Calculated properties

crystal & space group & theory & bulk modulus B$_0$ [GPa] \\
\hline
MgAl2SnO6 & R3 & r2SCAN & 203 \\